oxygen-vacancy–hydrogen complex near the interface of an amorphous Al2O3 film on amorphous SiO2, 1.7 Å into the amorphous SiO2 from interface 1 / hybrid DFT (HSE06) (remark: one site in one model; one charge is only metastable; this method missed its lab check) / +1/0 CTL referenced to the VBM of amorphous Al2O3 5.96 eV